First-principles data

Q: What does GGA-PBEsol give for c-boron nitride (+3% uniaxial strain parallel to [111])?
A: The lowest optical phonon frequency at Γ (imaginary shown as negative) is 957.0 cm-1.

Q: What does GFN1-xTB (tight binding) give for Mo3TaS6Se2 in Pm ((001) biaxial strain, ε = +1%)?
A: The near-Fermi-level density of states (DOS, window half-width ≈ 0.4 eV) is 0.276 states/eV per atom, the energy relative to the unstrained structure is 2.001 meV per atom and the mean biaxial stress (tension positive) is 1.768 GPa.